Crystal	Space group	System	Theory	Remark	Defect formation energy [eV]
MgNi6Ga8	R-3, rhombohedral	neutral magnesium-on-gallium antisite defect (Mg_Ga) (6-fold site), 30-atom cell, from the pure elements	SOGGA	doubtful: it includes the strain energy of another functional's geometry	0.75
Zr3CuAl3Ge2	P-62m	neutral Al vacancy, 27-atom cell, from the pure elements	r²SCAN	-	1.97